Computed values

We ran DFT-PBE on hexagonal Al2Ni3Tm [P6/mmm, no. 191] and found that its volume is 14.8 Å³/atom.
We ran B3LYP on CoZnO3 [R-3] and found that its magnetic moment is 0.20 μB/atom.
When rock-salt silver bromide [Fm-3m, no. 225] (P21/m before relaxation) is calculated with PET-OMAD-S (machine-learned potential), the elastic Debye temperature is 140.1 K. When it is measured, the Debye temperature is 144 K (298 K, calorimetric, room temperature fit).
We ran PET-OMat-S (machine-learned potential) on Mn5FeSn2 [Amm2] (+1% uniaxial strain along [010]) and found that its volume is 13.1 Å³/atom.
When rhombohedral AlInO3 [R32, no. 155] is calculated with DFT (LDA), the shear modulus (Hill average) is 95.65 GPa, the Young's modulus (Hill average) is 250.0 GPa, the elastic constant C11 is 379.4 GPa, the elastic constant C12 is 182.4 GPa and the elastic constant C13 is 132.7 GPa.
When tetragonal ordered Mg0.5Zn0.5S [P4/mmm, no. 123] is calculated with SevenNet-0 (machine-learned potential), the shear modulus (Hill average) is 36.83 GPa, the Young's modulus (Hill average) is 94.95 GPa, the elastic constant C11 is 132.1 GPa, the elastic constant C12 is 33.83 GPa, the elastic constant C13 is 59.60 GPa and the elastic constant C33 is 105.5 GPa.
When orthorhombic Cd6SeSTe4 [C222, no. 21] is calculated with PET-MAD-S 1.6+D3(BJ) (machine-learned potential), the volume is 31.8 Å³/atom.
We ran PBE+D3 on tetragonal Ge2CO2 [I-4m2, no. 119] ((001) in-plane biaxial strain of -2%) and found that its energy relative to the unstrained cell is 8.957 meV/atom and its mean in-plane stress, positive in tension is -5.830 GPa.
When monoclinic ordered Hf0.5Zr0.5O2 [Pc, no. 7] (under an applied pressure of 4.5 GPa) is calculated with DFT-r2SCAN (remark: doubtful), the hole mass (harmonic mean over directions) is 2.799 m_e.
We ran DFT (LDA) on a two-dimensional (2D) nanosheet of molybdenum disulphide and found that its electron affinity is 4.22 eV.
When gallium arsenide ((001) in-plane biaxial strain of -2.4%) is calculated with DFT-PBE, the energy relative to the unstrained cell is 9.960 meV/atom and the mean in-plane stress, positive in tension is -2.792 GPa.
When In3P2As [P3m1] is calculated with PBEsol+D3(BJ), the formation energy is -0.15 eV/atom.
When rock-salt SnTe [Fm-3m] (+1% biaxial strain in the (001) plane) is calculated with DFT-PBEsol, the density is 6.448 g/cm³, the mean distance to the nearest neighbour is 3.144 Å, the shortest distance from Sn to its first shell of neighbours is 3.144 Å, the longest distance from Sn to its first shell of neighbours is 3.176 Å and the strain normal to the (001) plane is -0.034 %. Experimentally, unstrained SnTe (Fm-3m) has a density of 6.5 g/cm³.
We ran DFT-PBE on rhombohedral Cu3Ni [R-3m, no. 166] ((0001) in-plane biaxial strain of +2%) and found that its density of states within about 0.2 eV of the Fermi level is 0.529 states/eV per atom and its mean Fermi velocity is 5.290 10⁵ m/s.
When Cd3HgTe4 [Pm] (-1.5% uniaxial strain along [010]) is calculated with optB88-vdW, the volume is 36.9 Å³/atom.
We ran DFT-r2SCAN on Ba2Cu2CS [P-6m2] and found that its density is 5.947 g/cm³, its mean distance to the nearest neighbour is 2.525 Å, its lattice constant a is 3.974 Å, its lattice constant c is 9.103 Å and its mean distance from the Cu site to its 3 nearest neighbours is 2.294 Å.
We ran GW (G₀W₀@PBE) on tetragonal zirconium dioxide and found that its computed band gap is 5.52 eV. Experiment gives it a band gap of 5.8 eV (tetragonal).
When trigonal ordered Sn0.125Si0.875C [P3m1, no. 156] ((0001) in-plane biaxial strain of -2.4%) is calculated with r2SCAN+SOC, the computed smallest direct gap is 2.245 eV.
We ran RPBE on HfZr2N3 [P-3m1] (-2% biaxial strain in the (0001) plane) and found that its density of states within about 0.2 eV of the Fermi level is 0.286 states/eV per atom.
We ran DFT (LDA) on alpha-iron and found that its magnetic moment is 2.05 μB/atom. Measurements on it find a saturation moment per atom of 2.2 μB (bulk).
When rhombohedral KSbV2O8 [R-3, no. 148] is calculated with WC (remark: doubtful), the hole mass (harmonic mean over directions) is 5.515 m_e.
When GeSiO4 [Cmmm] (-0.75% uniaxial strain along [100]) is calculated with DFT-PBEsol, the lowest optical phonon at the zone centre (negative if imaginary) is 179.1 cm⁻¹ and the mean electronic relative permittivity is 3.879.
We ran DFT (LDA) on trigonal ordered ZnTe0.25S0.25Se0.5 [P3m1, no. 156] ((0001) in-plane biaxial strain of +1%) and found that its computed smallest direct gap is 0.369 eV.
We ran GLLB-SC on nitratine (NaNO3) [R-3c] (+2.25% shear strain between [0001] and [11-20]) (remark: doubtful) and found that its hole mass (harmonic mean over directions) is 8.517 m_e.
We ran HSE06@PBE on tetragonal ordered Ge0.25Si0.75 [P-4m2, no. 115] ((100) in-plane biaxial strain of +2%) and found that its computed band gap is 0.77 eV.
We ran Stillinger-Weber (force field) on trigonal ordered Cd0.2Hg0.8S [P3m1, no. 156] and found that its elastic constant C44 is 24.37 GPa, its Poisson's ratio (Hill average) is 0.321, its longitudinal speed of sound in a polycrystal is 3.809 km/s, its transverse speed of sound in a polycrystal is 1.955 km/s and its elastic Debye temperature is 222.7 K.
We ran DFT-PBE on monoclinic GeSi2O6 [C2, no. 5] (+0.75% uniaxial strain parallel to [001]) and found that its electron effective mass is 0.54 m_e.
When tetragonal cobalt distannide [I4/mcm, no. 140] (+3% biaxial strain in (001), no Poisson relaxation) is calculated with PET-OMat-S (machine-learned potential), the energy relative to the unstrained cell is 21.92 meV/atom and the mean in-plane stress, positive in tension is 5.828 GPa.
When tetragonal ordered NaAuSe0.5Te0.5 [P4mm, no. 99] is calculated with PET-OMat-S (machine-learned potential), the formation energy is -0.43 eV/atom.
We ran DFT-PBE on orthorhombic Al3Co2NbTi2 [Pmm2, no. 25] and found that its formation energy is -0.36 eV/atom.
When cubic AuNi2Ti [Fm-3m, no. 225] is calculated with DFT-PBEsol (remark: without LO-TO splitting), the highest zone-center phonon is 230 cm-1.
We ran PBE0@PBE on anatase-type tin dioxide [I4_1/amd, no. 141] (+3% axial strain along [001] at fixed cross-section) and found that its computed band gap is 3.90 eV. As measured, unstrained SnO2 (rutile, P42/mnm) has a band gap of 3.5 eV.